| Crystal | Case | Method | Remark | E(2+/+) - E_VBM [eV] | E_CBM - E(2+/+) [eV] |
|---|---|---|---|---|---|
| gallium(III) nitride | Re-for-Ga substitution (ReGa), overall spin moment 2 μB when the defect charge is +2, 1 μB when it is +1 | HISS | this method missed its lab check | 2.29 | 1.77 |